[HSE06 on r2SCAN geometries] amorphous Ga-Zn oxide (Ga:Zn = 1:2), O atom (bonded to 2 Ga and 2 Zn; 3.75 Å from the defect) at an O vacancy (charge +2; the missing O was bonded to 4 Zn; nearest metals Zn at 2.4 Å, Zn at 2.5 Å, Zn at 2.7 Å, Zn at 2.8 Å and Zn at 3.2 Å) (remark: such values missed their lab check; a learned potential made the glass): ¹⁷O NMR quadrupolar coupling parameter C_Q = 3.78 MHz
[LAK on r2SCAN geometries] amorphous In-Ga oxide (In:Ga = 1:5), Ga atom (neighbours O at 1.78, 1.83 and 1.90 Å; nearest metal Ga at 3.19 Å; 1.88 Å from the defect) at an O vacancy (charge +1; the missing O was bonded to 3 Ga; nearest metals Ga at 1.9 Å, Ga at 2.0 Å, Ga at 2.4 Å, Ga at 2.9 Å and In at 3.7 Å) (remark: not checked against measurements; a learned potential made the glass; the isotropic part lacks core polarization; this form is never the stable one in HSE06): A_iso(⁶⁹Ga) = 614 MHz, ⁶⁹Ga principal hyperfine coupling (smallest in magnitude) = 572 MHz, ⁶⁹Ga hyperfine coupling Ayy (intermediate-magnitude principal value) = 575 MHz, principal ⁶⁹Ga HFCC (largest in magnitude) = 697 MHz
[rev-vdW-DF2] otherwise H-saturated Si(110) surface, band of the bend of SiH bonded to three Si (the lower in wavenumber of 2 such; 2 modes per cell) at the reacting site after the step Ge2H6(g) → GeH3* + GeH3* (at two bonded surface atoms (bare Ge and bare Ge)), 1.3 nm² supercell (remark: the product may have lower forms): harmonic freq. (intensity-weighted avg.) = 590 cm^-1
[PBEsol] a single S adatom on Ta(100) (remark: not checked against measurements): Ead, free-atom reference (negative for exothermic adsorption) = -7.621 eV
[RPBE on rescaled rev-vdW-DF2 geometries] interstitially dissolved sulfur just under the stepped (321) face of molybdenum, energetically most favourable site 2.15–4.3 Å into the slab, at 1.8 S atoms per square nanometre (remark: the same calculation in rev-vdW-DF2 missed its lab check on pure metals; metastable, as a structure with a displaced host atom lies over 1 eV lower): absorption energy (S referenced to gas-phase H₂S − H₂, negative = exothermic) = 3.87 eV, energy with respect to surface-adsorbed S = 6.24 eV
[r2SCAN ΔSCF on r2SCAN+rVV10 geometries] Cu(111) (clean surface), N atom (bonded to C and Mo) of intact adsorbed Mo(NtBu)2(NMe2)2, adsorbate coverage of 0.67 per nm² (remark: not checked against measurements): initial-state part of the N 1s shift (relative to N bonded to C and Mo in gaseous Mo(NtBu)2(NMe2)2, after adding the adsorbate-free surface's work function) = 2.19 eV
[HSE06-D3(BJ) on r2SCAN+rVV10 geometries] bilayer of GaSe-type Ga2SSe (S-Ga-Ga-Se from the bottom) on GaSe in AbbA CaaC stacking, site letters run upward, cations lowercase and anions uppercase, layers constrained to equal in-plane lattice constants (remark: not checked against measurements): ΔV (top vacuum − bottom vacuum) = 212.5 mV
[HSE06 ΔSCF] Si(001)–HfO₂ interface, O atom (bonded to 3 Hf at 2.02 to 2.08 Å; 2.7 Å from the defect's centre; 3.5 Å into the amorphous HfO2 from the interface) at an O vacancy (charge +2; 5.3 Å into the amorphous HfO2 from the interface) in a stack (remark: atoms' shifts narrowly missed their lab check; one small model of the interface; includes a wider rearrangement of the stack; atoms move off their sites; the defect has rebonded away from its first site; not converged with the cell's size): O 1s core-level shift with respect to the mean binding energy in the interior of a-HfO₂ without the defect = 0.49 eV
[r2SCAN-D4//ωB97X-D3(BJ)] reactant complex of the gas-phase oxidative addition Ru(cod)(CO)2 + CH3OH → RuH(CH3O)(cod)(CO)2, singlet; cod: 1,5-cyclooctadiene (remark: not checked against measurements): H − H(separated reactants) at 298 K = -35.5 kJ mol⁻¹
[r2SCAN+rVV10] clean In₀.₅Ga₀.₅As(110), etch step *InCl + HCl(g) → *InCl-Cl + H (on 1 As) (HCl splitting its H-Cl bond; once the site has reacted with 1 HCl), 1.46 nm² supercell (remark: the alloy is an ordered stand-in; the saddle covers only a later part of the step; charges from the smooth valence density): Σq_Bader (gas-derived atoms, TS) = -0.19 e
[PW6B95-D3(BJ)//ωB97X-D3(BJ)] gas-phase abstraction Sc(Me-amd)Cp2 + OH → Sc(CH3NC(CH2)NCH3)Cp2 + H2O, Me-amd: N,N'-dimethylacetamidinate (remark: the same calculation in ωB97M-V missed its lab check on activation energies): activation enthalpy at 298 K relative to the separated reactants on the doublet surface = -13.2 kJ mol⁻¹
[PBEsol ΔSCF on r2SCAN+rVV10 geometries] (2×2)-O_fcc/Pt(111) at θ_O = 0.25, O atom (in C9H9O3Ru; bonded to C; O-C 1.14 Å) of the adsorbed product of the step Ru(dmbd)(CO)3 → C9H9O3Ru* + H* (Ru(dmbd)(CO)3 dissociates at a C-H bond of one of the diene's methyls; dmbd = 2,3-dimethylbutadiene), adsorbate coverage of 0.94 per nm² (remark: its lab check passed, but had no case like this; the program warned about the relaxation's electronic state; the product may have lower forms): O 1s BE (vs. EF, one-point calibration to experiment) = 532.65 eV
[PBEsol] wurtzite Al₀.₇₅Sc₀.₂₅N co-doped with Ti on 8.33% of cation sites and C on 8.33% of anion sites, unstressed, one Al₃₂Sc₁₂Ti₄C₄N₄₄ SQS, uniform polarity inversion across the flat-layer hexagonal state (remark: not checked against measurements): ΔEsw (switching barrier) = 61.1 meV per formula unit, energy of the switched state relative to the initial state, with the dopant sites unchanged = 26.0 meV per formula unit, c-axis spontaneous polarization, half the polarization change on switching = 105.9 μC/cm²
[PBEsol ΔSCF on r2SCAN geometries] zinc-blende Si₀.₅Ge₀.₅, Sb_Si–P_Ge pair, an ordered alloy, charge 0, atom: Sb with 3 Ge at 2.61 to 2.62 Å and 1 P at 3.24 Å, part of the defect (remark: such values missed their lab check, which had only other elements; one k-point can split like atoms by about 0.3 eV): Sb 3d core-level shift with respect to Sb_Si in the +1 charge state = -0.93 eV
[transition-state theory with Eckart tunneling on PBE0-D3(BJ)//ωB97X-D3(BJ)] gas-phase abstraction Pt(CH3)3Cp + CH3 → Pt(CH2)(CH3)2Cp + CH4 (remark: not checked against measurements): base-10 logarithm of the limiting high-pressure rate constant k∞ in cm³ molecule⁻¹ s⁻¹ at 100 °C = -17.0, base-10 logarithm of the limiting high-pressure rate constant k∞ in cm³ molecule⁻¹ s⁻¹ at 200 °C = -16.4, base-10 logarithm of the limiting high-pressure rate constant k∞ in cm³ molecule⁻¹ s⁻¹ at 300 °C = -15.9, base-10 logarithm of the limiting high-pressure rate constant k∞ in cm³ molecule⁻¹ s⁻¹ at 400 °C = -15.5
[HSE06 on r2SCAN+rVV10 geometries] wurtzite ZnO co-doped with Li (25% of cation sites) and Ga (25% of cation sites), zero external stress, single Zn₂₄Li₁₂Ga₁₂O₄₈ SQS cell, lowest-lying free (unconstrained) switching path found, 48-f.u. cell (remark: not checked against measurements): ΔEsw (switching barrier) = 36.9 meV per formula unit
[r2SCAN] SiC in F4̄3m, no. 216, Sn_Si at the C-core Lomer edge dislocation, Burgers vector 1/2⟨110⟩, line along ⟨110⟩, glide plane (001), core structure: 5/7 ring, one defect per 12.3 Å of line (remark: the crystal between the cell's cores is strongly sheared): nearest-neighbor distance of Sn at the dislocation core, charge state 0 = 2.16 Å, net atomic charge of Sn at the dislocation core from Löwdin population analysis, charge state 0 = 1.02 e, core-centre distance of the minimum-energy site, charge 0 = 3.0 Å, percentage excess in Voronoi volume, in the pristine core, at its preferred site in charge state 0 = 19.8 %
[r2SCAN+rVV10//rev-vdW-DF2] step NiCl₂* + Al* → AlCl* + NiCl* on NiAl(100) with Al termination (remark: the same calculation in rev-vdW-DF2 missed its lab check; the saddle is only one stage's, and another may be higher; DFT didn't follow the whole path): activation energy Ea (reference: reactants adsorbed separately) = 0.76 eV
[r2SCAN] a-GaZnO (Ga:Zn = 5:1), O atom (bonded to 2 Ga and 1 Zn; 3.12 Å from the defect) at interstitial H (charge -1; as H on metal; nearest metals Ga at 1.5 Å, Zn at 2.2 Å, Ga at 2.7 Å, Ga at 3.0 Å and Ga at 3.3 Å) (remark: not checked against measurements; a learned potential made the glass; usually not the lowest form at this charge; includes a lasting rearrangement of the glass; without the cell's charged background, about 0.2 eV higher per unit of positive charge; with the core hole its sign may differ): O 1s binding energy shift in the initial-state approximation, relative to the O mean in the pristine film = -0.46 eV, ΔEB(O 1s, initial state) with respect to the same site in the defect-free cell = 0.08 eV
[DD-r2SCAN] hexagonal La₂O₃ in P3̄m1, no. 164, vanadium atom occupying a La lattice site, spin magnetic moments of 0 and 1 μB in charge states +2 and +1, respectively (remark: such barriers missed their lab check, and real ones can be far lower): Eb (Marcus), electron capture, q = +2 = 0.57 eV
[r2SCAN on HSE06 geometries] corundum (Al₂O₃), Zr_Al–Zr_Al pair, charge +1, spin 1/2, about D3 symmetry, nucleus: Zr with 6 O at 2.02 to 2.16 Å, part of the defect and with the most spin, mean of 2 alike (remark: not checked against measurements): ⁹¹Zr quadrupole coupling constant CQ = -20.3 MHz
[r2SCAN on r2SCAN+rVV10 geometries] 2H-WS2 (P63/mmc) with Sb on 2.08% of the S sites (7.7×10²⁰ cm⁻³), bulk layered crystal, periodic array of neutral dopants, at the undoped r2SCAN+rVV10 lattice, no spin-orbit coupling (remark: the same calculation in HSE06 missed its lab check): calculated ΔEg (undoped host, same hole density, jellium background) = 0.009 eV, m*h,opt of the undoped host at matched carrier density with jellium compensation = 0.794 m0, bare plasma frequency ωp of the pristine host at equal hole density in a uniform neutralising background = 1.15 eV
[PBEsol] Nb in Im3̄m, no. 229, (112)[111̄] shear loading, all other σij = 0: true shear stress τ at γ = 1.4% = 0.53 GPa, true shear stress τ at γ = 3.5% = 1.28 GPa, true shear stress τ at γ = 7% = 2.12 GPa, true shear stress τ at γ = 10.5% = 3.76 GPa, true shear stress τ at γ = 14% = 5.64 GPa, true shear stress τ at γ = 17.5% = 7.49 GPa
[one-shot HSE06 on r2SCAN+rVV10 orbitals and geometries] isolated slab with 6 metal-atom layers built from bulk P21/c Hf₀.₅Zr₀.₅O₂ in the (001) orientation, Hf and Zr on alternating planes, 2×1 lateral cell, bare faces, 1 Ca_Hf + 1 V_O in each 53 Å² cell, dopants at the film centre (remark: not checked against measurements; the k-mesh can miss a band edge): ionization energy of the face with the higher pre-doping vacuum level = 8.89 eV, vacuum level minus VBM at the face whose vacuum level was lower before doping = 8.05 eV, electron affinity at the face with the higher vacuum level before doping = 3.61 eV, electron affinity of the surface that had the lower vacuum level before doping = 2.77 eV, calculated Eg (counting any surface states) = 5.3 eV